Q: What does r2SCAN give for CsRh8Sb5 (#123)?
A: The mean atomic volume is 21.6 Å³/atom.

Q: What does r2SCAN give for CeCoGa (#62)?
A: The mean atomic volume is 17.9 Å³/atom.

Q: What does r2SCAN give for Ru14B9 (#194)?
A: The mean atomic volume is 10.9 Å³/atom.

Q: What does r2SCAN give for NaBa2Sc2Os6Si6 (#139)?
A: The mean atomic volume is 21.3 Å³/atom.